formula  symmetry  case  theory  remark  top optical phonon [cm-1]
V3Zn6Al2Ga  C2/m  -2.25% biaxial strain in the (001) plane  PET-OMat-S (machine-learned potential)  without LO-TO splitting  362
monoclinic copper aluminum telluride  Pm, No. 6  at 1.5 GPa  r²SCAN+D3(BJ)  without LO-TO splitting  359
monoclinic indium thiobromide  C2/m, No. 12  -  HSE06+D3  without LO-TO splitting  324
monoclinic SrTeF6  C2/m, No. 12  -  DFT (r2SCAN)  without LO-TO splitting  562